r2SCAN+rVV10 predicts that the reaction P-O + H2 → P-H + H-O of one molecule with one P-O bond in PSG with a 1:8 P:Si atomic ratio (modeled as Si$_{32}$P$_4$O$_{74}$) (precursor complex for attack on P bonded to 4 O at one representative 1.55 Å bond, leaving O bonded to 1 P and 1 Si, 145° bond angle at that O) (remark: the glass is a bond-switching model) has a P–O distance for the scissile bond (attacked to departing atom) of 1.55 Å, a distance of the molecule's attacking hydrogen atom from the attacked phosphorus atom of 3.09 Å, a H–H separation between the attacking and transferring atoms of the molecule of 0.75 Å and an internuclear distance r from the migrating H to the leaving-group O of 2.58 Å.